DFT results

We ran r²SCAN on the (111) surface of Sc6Al2N (Fm-3m) (remark: on (111), next to Al and Sc) and found that its E_ads(dissociated H2, adjacent fragments, r2SCAN) is -1.69 eV.
When the (-111) surface of RuP (P-1) is calculated with r²SCAN (remark: on (−111), next to Ru), the E_ads(dissociated H2, adjacent fragments, r2SCAN) is -0.97 eV.
We ran r²SCAN on a (0 0 1) slab of GaInNiYb (Pnma) (remark: on (001), next to Ga, In and Yb) and found that its E_ads(dissociated H2, adjacent fragments, r2SCAN) is -0.33 eV.
We ran r²SCAN on a (1 3 1) slab of NiYGe2 (Cmcm) (remark: on (131), next to Ni and Y) and found that its E_ads(dissociated H2, adjacent fragments, r2SCAN) is -0.28 eV.
We ran r²SCAN on the (001) surface of Ni26Bi15S16 (Pm) (remark: on the Ni5S8 side of (001), next to Ni) and found that its E_ads(dissociated H2, adjacent fragments, r2SCAN) is -0.32 eV.
We ran r²SCAN on a (1 1 2) slab of OsRe2GeAs6 (I4/mmm) (remark: on (112), next to Os) and found that its E_ads(dissociated H2, adjacent fragments, r2SCAN) is -0.69 eV.
We ran r²SCAN on a (1 0 0) slab of gamma-AgMgSb (remark: on (100), nearest to Ag and Sb) and found that its E_ads(dissociated H2, adjacent fragments, r2SCAN) is 0.48 eV.
We ran r²SCAN on a (1 3 1) slab of TiGe2 (Cmcm) (remark: on (131), next to Ge and Ti) and found that its E_ads(dissociated H2, adjacent fragments, r2SCAN) is -0.01 eV.
We ran r²SCAN on a (1 1 0) slab of Sn8FeMn2Mo (P422) (remark: on the second side of (110), next to Mn and Mo) and found that its E_ads(dissociated H2, adjacent fragments, r2SCAN) is -1.07 eV.
When a (1 0 1) slab of La2O3 (P42/nmc) is calculated with r²SCAN (remark: on (101), next to La and O), the E_ads(dissociated H2, adjacent fragments, r2SCAN) is 0.08 eV.
We ran r²SCAN on the (110) surface of MgNi2Ga (Fm-3m) (remark: on (110), next to Ni) and found that its E_ads(dissociated H2, adjacent fragments, r2SCAN) is -1.23 eV.
When a (0001) slab of W4Ba5O15 (P-3m1) is calculated with r²SCAN (remark: on (0001), next to O), the E_ads(dissociated H2, adjacent fragments, r2SCAN) is 1.95 eV.
We ran r²SCAN on a (1 0 0) slab of TaOsO6 (Fm-3m) (remark: on (100), next to O) and found that its E_ads(dissociated H2, adjacent fragments, r2SCAN) is -1.80 eV.
When a (1 1 4) slab of Ga8Ho3 (Immm) is calculated with r²SCAN (remark: on (114), next to Ga and Ho), the E_ads(dissociated H2, adjacent fragments, r2SCAN) is -0.27 eV.
When a (0001) slab of Au3K2Si4O8 (P6/mmm) is calculated with r²SCAN (remark: on the K side of (0001), next to Au), the E_ads(dissociated H2, adjacent fragments, r2SCAN) is 0.52 eV.
We ran r²SCAN on a (0001) slab of Sc2C (P-3m1) (remark: on (0001), next to Sc) and found that its E_ads(dissociated H2, adjacent fragments, r2SCAN) is -2.06 eV.
When a (0001) slab of Al2Cd4Nb4Ti2C3 (R-3m) is calculated with r²SCAN (remark: on (0001), next to Cd), the E_ads(dissociated H2, adjacent fragments, r2SCAN) is 0.95 eV.
When a (0 0 1) slab of Pb2Cu5Hf8 (I4/mmm) is calculated with r²SCAN (remark: on the Hf side of (001), next to Hf), the E_ads(dissociated H2, adjacent fragments, r2SCAN) is -1.54 eV.
When a (0 0 1) slab of IrBiSe (Pbca) is calculated with r²SCAN (remark: on (001), next to Ir), the E_ads(dissociated H2, adjacent fragments, r2SCAN) is -0.50 eV.
We ran r²SCAN on the (100) surface of ScTaGe4 (Amm2) (remark: on (100), next to Ge and Ta) and found that its E_ads(dissociated H2, adjacent fragments, r2SCAN) is -0.24 eV.
We ran r²SCAN on the (011) surface of KLaSiO4 (P21/c) (remark: on (011), next to La and O) and found that its E_ads(dissociated H2, adjacent fragments, r2SCAN) is 0.19 eV.
We ran r²SCAN on a (1 1 2) slab of ZnPt2Fe (I4/mmm) (remark: on (112), next to Pt) and found that its E_ads(dissociated H2, adjacent fragments, r2SCAN) is -0.67 eV.
We ran r²SCAN on a (1 1 0) slab of Ni7YO12 (Im-3) (remark: on the second side of (110), next to Ni and O) and found that its E_ads(dissociated H2, adjacent fragments, r2SCAN) is -1.27 eV.
We ran r²SCAN on a (0 0 1) slab of Ga2Mg4N (I41/amd) (remark: on the Mg2N side of (001), next to Mg and N) and found that its E_ads(dissociated H2, adjacent fragments, r2SCAN) is -0.63 eV.
We ran r²SCAN on a (0 1 0) slab of ThBa2O4 (Pbam) (remark: on (010), next to Ba and O) and found that its E_ads(dissociated H2, adjacent fragments, r2SCAN) is -0.22 eV.
When the (001) surface of Tm3Pd3Ga8 (Immm) is calculated with r²SCAN (remark: on (001), nearest to Ga), the E_ads(dissociated H2, adjacent fragments, r2SCAN) is -0.62 eV.
We ran r²SCAN on a (0001) slab of Ta3In2S6 (R32) (remark: on (0001), next to In) and found that its E_ads(dissociated H2, adjacent fragments, r2SCAN) is 0.92 eV.
We ran r²SCAN on a (1 0 0) slab of half-Heusler PtScSb (remark: on (100), next to Pt) and found that its E_ads(dissociated H2, adjacent fragments, r2SCAN) is -0.75 eV.
When a (0 0 1) slab of Hg3Re4Nb4Ti4 (I4/mmm) is calculated with r²SCAN (remark: on (001), next to Hg and Ti), the E_ads(dissociated H2, adjacent fragments, r2SCAN) is 0.84 eV.
We ran r²SCAN on a (1 1 0) slab of NiMgTe (F-43m) (remark: on (110), next to Mg and Ni) and found that its E_ads(dissociated H2, adjacent fragments, r2SCAN) is -0.73 eV.
We ran r²SCAN on a (0 1 0) slab of SrBaGe3 (Cmcm) (remark: on (010), next to Ba, Ge and Sr) and found that its E_ads(dissociated H2, adjacent fragments, r2SCAN) is 0.12 eV.
We ran r²SCAN on a (0 0 1) slab of CoHo3I3 (P21/m) (remark: on (001), next to Co and Ho) and found that its E_ads(dissociated H2, adjacent fragments, r2SCAN) is -1.44 eV.